DFT results

Calculations on a manganese dopant on a niobium site in cubic Nb₃In in Pm3̄n (1-in-24 replacement) with r²SCAN yield a DOS near EF (about ±0.4 eV) of 1.062 states/eV per atom, a spin polarization ratio near the Fermi energy of -4.37 %, a total magnetization of the cell of 4.264 Bohr magnetons and a maximum spin magnetic moment on a single atom of 3.961 Bohr magnetons.